Calculated properties

When lanthanum–yttrium co-doped tetragonal ZrO2 (P42/nmc), on 3.12% and 3.12% of cation sites respectively, with 1.56% of O sites vacant as compensation (stress-free, one quasi-random Zr30LaYO63 cell) is calculated with DFT-r2SCAN (remark: not checked against measurements), the calculated band gap (counting any defect levels) is 4.51 eV.
We ran HSE06 on r²SCAN geometries on an O atom (bonded to 1 In and 3 Zn; 2.86 Å from the defect) at interstitial H (charge +1; as a hydroxyl; nearest metals Zn at 2.5 Å, Zn at 2.5 Å, In at 2.8 Å, In at 2.9 Å and In at 3.1 Å) in amorphous In-Zn mixed oxide with a molar In-to-Zn ratio of 1:1 (remark: such values missed their lab check; a learned potential made the glass) and found that its quadrupole coupling C_Q of ¹⁷O is -2.51 MHz.
We ran PBEsol on HSE06 geometries on a defect pair of the oxygen interstitial and the nitrogen interstitial (O_i–N_i) in 4H-SiC (4H polytype, charge +2, spin 1/2, about Cs symmetry, nucleus: O with 1 C at 1.43 Å and 2 Si at 1.71 to 1.74 Å, part of the defect, 2.11 Å from the atom with the most spin) and found that its isotropic ¹⁷O hyperfine coupling a is 0.17 MHz, its axial ¹⁷O hyperfine coupling b (A∥ = a + 2b) is -2.80 MHz, its quadrupole coupling eQVzz/h of ¹⁷O is 8.37 MHz and its net spin on the atom (in its Voronoi cell) is 0.017 electrons.
When the gas-phase dissociation Si(NEtMe)(OMe)3 → Si(NEtMe)(OMe)2 + OCH3 is calculated with r²SCAN-D4//ωB97X-D3(BJ) (remark: not checked against measurements), the bond dissociation energy at 0 K is 4.88 eV.
When Si substituting for Al at the Σ5 (310)[001] symmetric tilt grain boundary in L12 Al3Sc (1.89 solute atoms per nm²) is calculated with LAK + Landauer transport (remark: the same calculation in r2SCAN missed its lab check on pure metals' clean boundaries; may not be converged), the specific resistance added to the clean boundary's is -0.020 fΩ m², the specific resistance is 1.79 fΩ m², the mean electron reflection probability is 50.8 % and the Landauer conductance per area is 0.2838 ×10¹⁵ S/m².
When interstitial oxygen (O_i) in m-HfO2 (net spin 1 μB at charge -1 and 0 μB at charge -2) is calculated with HSE06 + one-dimensional multiphonon theory (remark: one charge is never the lowest (negative U); the host also self-traps holes; from an extrapolated curve; other routes probably dominate; near or past the s-wave limit, so it only shows fast capture; such values missed their lab check badly, and real capture can be far faster), the direct multiphonon capture cross-section at 300 K (hole capture at charge -2) is 2.8e-15 cm², the direct multiphonon capture cross-section at 150 K (hole capture at charge -2) is 3.2e-15 cm², the direct multiphonon capture cross-section at 450 K (hole capture at charge -2) is 2.7e-15 cm², the direct multiphonon capture coefficient at 300 K (hole capture at charge -2) is 1.8e-08 cm³/s and the activation energy of the capture cross-section near 300 K (hole capture at charge -2) is 0.00 eV.
When the ligand transfer F* + TiCl4 → Cl* + TiFCl3, which hands Cl to a top Al atom (originally bonded to 4 F and 2 O) on amorphous AlOF (1.39 nm² cell) is calculated with transition-state theory on rev-vdW-DF2//r²SCAN+rVV10 (remark: r2SCAN+rVV10 missed its lab check on barriers; a higher saddle may lie on the way; a lower path may exist; one site of one small amorphous model; the barrier may be largely the molecule's release from another site; the products lie above the transition state; the starting site has a lower form), the log10 of the rate of crossing the barrier in s⁻¹ (from the gas at 1 Torr, per free site, 250 °C) is -5.2, the log10 of the rate of crossing the barrier in s⁻¹ (from the gas at 1 Torr, per free site, 350 °C) is -4.4, the log10 of the rate constant of crossing the barrier in s⁻¹ (from the adsorbed state, 150 °C) is -7.8, the log10 of the rate constant of crossing the barrier in s⁻¹ (from the adsorbed state, 250 °C) is -4.1 and the log10 of the rate constant of crossing the barrier in s⁻¹ (from the adsorbed state, 350 °C) is -1.5.
When an isolated pair of neutral K and Lu atoms (lowest electronic state found, relative to the separate atoms) is calculated with scalar-relativistic CCSD(T) (remark: not checked against measurements), the interaction energy (2.8 Å apart) is 0.521 eV, the interaction energy (3 Å apart) is 0.274 eV and the interaction energy (3.25 Å apart) is -0.043 eV.
We ran DD-RSH-CAM on the phosphorus interstitial (P_i) in ordered In0.125Al0.875N (No. 8) (an ordered alloy) (remark: a lower state may be missing; this method missed its lab check) and found that its lowest stable charge is -1 e.
We ran scalar-relativistic r²SCAN on a two-atom system of uncharged V and Zr in free space (lowest electronic state found) and found that its energy of the next electron configuration found above the lowest (0.25 Å apart) is 0.06 eV, its energy of the next electron configuration found above the lowest (0.3 Å apart) is 0.73 eV, its energy of the next electron configuration found above the lowest (0.45 Å apart) is 0.02 eV, its energy of the next electron configuration found above the lowest (1 Å apart) is 0.15 eV, its energy of the next electron configuration found above the lowest (1.1 Å apart) is 0.69 eV and its energy of the next electron configuration found above the lowest (1.4 Å apart) is 0.53 eV.
When Se on O's site in rutile SnO2 (P42/mnm) is calculated with DD-RSH-CAM (remark: this charge state isn't settled), the distance from the Se atom to its nearest neighbour, O (charge +6) is 1.68 Å, the displacement of the Se atom from the lattice site (charge +6) is 1.69 Å, the distance from the Se atom to its nearest neighbour, O (charge +4) is 1.72 Å, the displacement of the Se atom from the lattice site (charge +4) is 1.64 Å, the distance from the Se atom to its nearest neighbour, Sn (charge 0) is 2.38 Å and the displacement of the Se atom from the lattice site (charge 0) is 0.57 Å.
When a defect pair of a tantalum atom occupying a zirconium lattice site and a nitrogen atom occupying an oxygen lattice site (Ta_Zr–N_O) in m-ZrO2 (charge 0, at a 4-fold site of O, C1 symmetry, atom: the defect's N, with 1 Ta, 3 Zr and 3 O as neighbours) is calculated with DFT-r2SCAN, the single-atom (Einstein) wavenumber (stiffest axis, with all other atoms held) is 695 cm-1, the single-atom (Einstein) wavenumber (middle axis, with all other atoms held) is 538 cm-1 and the single-atom (Einstein) wavenumber (softest axis, with all other atoms held) is 486 cm-1.
We ran ωB97M-V//ωB97X-D3(BJ) on gaseous ZnBr (name: zinc monobromide) (remark: not checked against measurements) and found that its vertical ionization energy is 8.75 eV, its adiabatic ionization energy is 8.65 eV, its vertical electron affinity is 1.96 eV, its adiabatic electron affinity is 2.23 eV and its anion vertical detachment energy is 2.66 eV.
When OCHC(O)O* dissociation to OC(O)CO* + H* at the (111) surface of copper is calculated with harmonic transition-state theory on RPBE//rev-vdW-DF2, the log10 of the forward rate constant in s⁻¹ (200 °C) is -1.4, the log10 of the forward rate constant in s⁻¹ (300 °C) is 1.1, the log10 of the forward rate constant in s⁻¹ (400 °C) is 2.8 and the log10 of the backward rate constant in s⁻¹ (300 °C, per site at unit coverages) is 8.9.
When the Ge-O bond-breaking step for Ge (cluster model Ge(GeH3)3-OH) reacting with H3PO4 in water (3 further explicit waters, etchant at 1 mol/L, associative path) is calculated with ωB97M-V/SMD//B3LYP-D4 (remark: this method missed its lab check), the Gibbs energy of the reactant complex relative to the separated reactants (25 °C) is 14.6 kJ/mol, the Gibbs energy of the intermediate relative to the separated reactants (adduct, 25 °C) is 19.7 kJ/mol, the Gibbs energy of the second transition state relative to the separated reactants (Ge-O breaks, 25 °C) is 27.7 kJ/mol and the Gibbs energy of the product complex relative to the separated reactants (25 °C) is -5.1 kJ/mol.
When interstitial O in amorphous In-Ga-O with an In/Ga atomic ratio of 3/1 (at a site where it rests at charge 0 as a peroxide ion, with O bonded to In at 2.16 Å, In at 2.25 Å, In at 2.45 Å, and O bonded to Ga at 2.01 Å, In at 2.10 Å) is calculated with DFT-r2SCAN (remark: a learned potential made the glass; not checked against measurements, and a related check on crystals missed; the RPA puts such levels lower in energy; one site in one model), the transition level below conduction band (0/-2) is 0.38 eV.
We ran LAK on r²SCAN geometries on an In atom (neighbours O at 2.13, 2.22, 2.24, 2.42 and 2.43 Å; H at 1.88 Å; nearest metal Zn at 3.10 Å; 1.88 Å from the defect) at an O vacancy holding one H (charge 0; as H on metal; the missing O was bonded to 2 In and 2 Zn; nearest metals In at 1.9 Å, Zn at 2.0 Å, Zn at 2.2 Å, In at 2.7 Å and Zn at 3.5 Å) in amorphous InGaZnO_x (In/Ga/Zn molar ratio 1/1/2) (remark: not checked against measurements; a learned potential made the glass; the isotropic part lacks core polarization; this form is never the stable one in HSE06) and found that its isotropic ¹¹⁵In hyperfine coupling is 226 MHz, its principal ¹¹⁵In hyperfine value (smallest in size) is 217 MHz, its principal ¹¹⁵In hyperfine value (middle in size) is 218 MHz and its principal ¹¹⁵In hyperfine value (largest in size) is 243 MHz.
When an F atom (bonded to Al of the surface; one of 2 alike) of reacted NF3 (split into NO (with O from the slab, with no bond to the surface) and 3 × F (on Al)) on amorphous Al2O3 with 7.2 F per nm² (coverage 0.90 per nm²) is calculated with r²SCAN on r²SCAN+rVV10 geometries (remark: one small patch, and a learned potential made the glass; the surface is metastable, as it has a lower form; other products may be lower), the Bader charge of F (ground state) is -0.76 e and the range of the initial-state F 1s shifts over the like atoms (highest less lowest) is 0.15 eV.
When the band of the symmetric Si-H stretch of SiH2 bonded to C and Si (one mode per cell) at the reacting site after the step SiH3CH3(g) → SiH2CH3* + H* (at an adatom and the nearest rest atom (bare Si and bare Si)) on clean Si(111)-2×2 with adatoms (1.5 nm² cell) is calculated with r²SCAN+rVV10 (remark: the product may have lower forms), the harmonic wavenumber is 2173 cm-1, the anharmonic wavenumber (Morse estimate) is 2094 cm-1 and the harmonic wavenumber with D in place of H is 1555 cm-1.
When MoF3/β-Mo2N(001) (mixed Mo/N termination) is calculated with rev-vdW-DF2, the shortest bond from adsorbate Mo to surface Mo is 2.62 Å, the shortest bond from adsorbate F to surface Mo is 2.08 Å and the longest Mo-F bond length within the adsorbate is 2.02 Å.
When wurtzite ZnO with Be on 50% of the cation sites (stress-free, one quasi-random Zn24Be24O48 cell) is calculated with DFT-PBEsol (remark: not checked against measurements; functionals disagree widely), the electromechanical coupling kt² is 2.0 %.
When the ionizing collision of an electron with a free CrOBr3 molecule producing CrOBr2 + Br⁺ + 2e is calculated with CCSD(T)//ωB97X-D3(BJ) (remark: not checked against measurements; some of this molecule's thresholds have a large triples correction; spin-contaminated), the thermochemical threshold energy at 0 K is 13.50 eV.
When HBr/(2×2)-O/Ru(0001) with a quarter monolayer of hcp-site O (coverage 0.99 per nm², intact) is calculated with vdW-DF2 (remark: not checked against measurements; at best metastable, as a reacted form is lower in r2SCAN+rVV10), the adsorption energy (negative if bound) is -0.46 eV.
We ran r²SCAN ΔSCF on HSE06 geometries on an Al atom (bonded to 4 O at 1.71 to 1.81 Å; 2.5 Å from the defect's centre; 4.2 Å into the amorphous Al2O3 from the interface at the N face (000-1) of Al0.25Ga0.75N) at an O vacancy (charge +1; spin moment 1 μB; 3.2 Å into the amorphous Al2O3 from the interface at the N face (000-1) of Al0.25Ga0.75N) in a stack of Al2O3/Al0.25Ga0.75N(0001) (remark: atoms' shifts narrowly missed their lab check; one small model of the interface; the glass has partly ordered; the mean of any spin-split line; the frozen core made Al's shifts 12% off in test molecules; includes this model's interface dipole) and found that its core-level Al 2p binding-energy shift (relative to the mean line inside the Al0.25Ga0.75N without the defect) is 1.66 eV.